Co$_{2}$LuTl (Pmma) was studied in PBEsol, harmonic, where its PBEsol frequency of the lowest zone-center optical mode (imaginary given as negative) equals 53 1/cm, its PBEsol wavenumber of the highest mode at q = 0 with no LO-TO correction equals 269 1/cm, its min ω$_{ph}$(q) over cell-doubling q (PBEsol, < 0 if imaginary) equals 34 1/cm, its largest imaginary phonon frequency from PBEsol (shown as negative, 0 if none) equals 0 1/cm, its maximum phonon frequency (PBEsol) equals 275 1/cm and its average phonon frequency (PBEsol) equals 128 1/cm.